According to DD-PBE0 on HSE06 geometries, B on Mg's site next to F on O's site in MgO (space group Fm-3m) (charge -1, spin 1/2, about Cs symmetry, nucleus: F with 4 Mg at 1.88 to 2.18 Å, part of the defect, 2.55 Å from the atom with the most spin) has an isotropic ¹⁹F hyperfine coupling constant of 49.6 MHz, an anisotropic ¹⁹F hyperfine constant b (A∥ = a + 2b) of 16.4 MHz and a spin density integrated over the atom's Voronoi cell of 0.012 electrons.
According to r2SCAN on HSE06 geometries, a F-on-O substitution adjacent to a Ti-on-Ga substitution in β-Ga2O3 (space group C2/m) (charge +1, spin 1/2, on the O site with 3 Ga at a mean 1.91 Å and the Ga site with 6 O at a mean 2.00 Å, about C1 symmetry, nucleus: F with 1 Ga at 1.93 Å and 1 Ti at 2.14 Å, part of the defect, 2.14 Å from the atom with the most spin) (remark: in a test radical the isotropic part was over 25% off the all-electron value) has an isotropic ¹⁹F hyperfine coupling constant of 12.4 MHz and an anisotropic ¹⁹F hyperfine constant b (A∥ = a + 2b) of 11.8 MHz.
According to hybrid DFT (HSE06), F on O's site next to F on O's site in HfSiO4 (space group I41/amd) (charge +1, spin 1/2, about C2 symmetry, nucleus: F with 1 Si at 1.79 Å and 2 Hf at 2.22 to 2.35 Å, part of the defect, 1.79 Å from the atom with the most spin, mean of 2 alike) (remark: this charge is never the stable one; in a test radical the isotropic part was over 25% off the all-electron value) has an isotropic ¹⁹F hyperfine coupling constant of 928 MHz and an anisotropic ¹⁹F hyperfine constant b (A∥ = a + 2b) of 150 MHz.
According to r2SCAN on HSE06 geometries, a F-on-O substitution adjacent to a W-on-Hf substitution in hafnium zirconium oxide HfZrO4 (space group Pc) (polar orthorhombic phase, Hf and Zr in alternate (001) planes, charge +1, spin 1, on the O site with 2 Hf and 1 Zr at a mean 2.11 Å, about C1 symmetry, nucleus: F with 1 W at 2.14 Å, 1 Hf at 2.29 Å and 1 Zr at 2.31 Å, part of the defect, 2.14 Å from the atom with the most spin) (remark: in a test radical the isotropic part was over 25% off the all-electron value) has an isotropic ¹⁹F hyperfine coupling constant of 27.7 MHz and an anisotropic ¹⁹F hyperfine constant b (A∥ = a + 2b) of -9.69 MHz.
At the PBEsol on HSE06 geometries level, a C-on-Al substitution adjacent to a F-on-O substitution in alpha-Al2O3 (space group R-3c) (charge +3, spin 1/2, about C1 symmetry, nucleus: F with 2 Al at 1.86 to 1.87 Å, part of the defect, 2.78 Å from the atom with the most spin) (remark: in a test radical the isotropic part was over 25% off the all-electron value) shows an isotropic ¹⁹F hyperfine coupling constant of -7.82 MHz and an anisotropic ¹⁹F hyperfine constant b (A∥ = a + 2b) of 1.74 MHz.
According to PBEsol on HSE06 geometries, a Ga-on-Si substitution adjacent to F at an interstitial site in 4H-SiC (4H polytype, charge -1, spin 1/2, on the hexagonal site of Si, about C1 symmetry, nucleus: F with 2 Si at 1.79 to 1.97 Å and 1 Ga at 1.95 Å, part of the defect, 2.25 Å from the atom with the most spin) (remark: this charge is never the stable one; in a test radical the isotropic part was over 25% off the all-electron value) has an isotropic ¹⁹F hyperfine coupling constant of 137 MHz and an anisotropic ¹⁹F hyperfine constant b (A∥ = a + 2b) of 106 MHz.
According to PBEsol on HSE06 geometries, F on O's site next to P on Si's site in ZrSiO4 (space group I41/amd) (charge -1, spin 1/2, about C1 symmetry, nucleus: F with 2 Zr at 2.10 to 2.18 Å, 3 O at 2.32 to 2.40 Å and 1 P at 2.40 Å, part of the defect, 2.18 Å from the atom with the most spin) (remark: this charge is never the stable one; in a test radical the isotropic part was over 25% off the all-electron value) has an isotropic ¹⁹F hyperfine coupling constant of 12.1 MHz and an anisotropic ¹⁹F hyperfine constant b (A∥ = a + 2b) of 30.1 MHz.
According to r2SCAN on HSE06 geometries, a Ga-on-In substitution adjacent to F at an interstitial site in bixbyite In2O3 (space group Ia-3) (charge 0, spin 1/2, on the In site with 6 O at a mean 2.18 Å, about C1 symmetry, nucleus: F with 2 In at 2.11 to 2.14 Å and 1 O at 2.34 Å, part of the defect, 2.34 Å from the atom with the most spin) (remark: in a test radical the isotropic part was over 25% off the all-electron value) has an isotropic ¹⁹F hyperfine coupling constant of 103 MHz and an anisotropic ¹⁹F hyperfine constant b (A∥ = a + 2b) of 119 MHz.
At the r2SCAN on HSE06 geometries level, a F-on-O substitution adjacent to F at an interstitial site in m-ZrO2 (charge -1, spin 1/2, on the O site with 3 Zr at a mean 2.09 Å, about C1 symmetry, nucleus: F with 3 Zr at 2.24 to 2.52 Å, 1 F at 2.27 Å and 4 O at 2.36 to 2.54 Å, part of the defect, 2.52 Å from the atom with the most spin) (remark: in a test radical the isotropic part was over 25% off the all-electron value) shows an isotropic ¹⁹F hyperfine coupling constant of 57.6 MHz and an anisotropic ¹⁹F hyperfine constant b (A∥ = a + 2b) of 8.02 MHz.
At the hybrid DFT (HSE06) level, a F-on-O substitution adjacent to an Y-on-Ge substitution in quartz-type GeO2 (charge -1, spin 1/2, about C1 symmetry, nucleus: F with 1 Y at 2.16 Å and 1 Ge at 2.17 Å, part of the defect, 2.17 Å from the atom with the most spin) (remark: this charge is never the stable one; in a test radical the isotropic part was over 25% off the all-electron value) shows an isotropic ¹⁹F hyperfine coupling constant of 596 MHz and an anisotropic ¹⁹F hyperfine constant b (A∥ = a + 2b) of 214 MHz.
At the PBEsol on HSE06 geometries level, a F-on-O substitution adjacent to a Ge-on-La substitution in hexagonal La2O3 (space group P-3m1) (charge -1, spin 1/2, on the O site with 4 La at a mean 2.39 Å, about C1 symmetry, nucleus: F with 3 La at 2.45 to 2.50 Å and 2 O at 2.79 to 2.80 Å, part of the defect, 3.21 Å from the atom with the most spin) (remark: this charge is never the stable one; in a test radical the isotropic part was over 25% off the all-electron value) shows an isotropic ¹⁹F hyperfine coupling constant of 15.2 MHz and an anisotropic ¹⁹F hyperfine constant b (A∥ = a + 2b) of 3.94 MHz.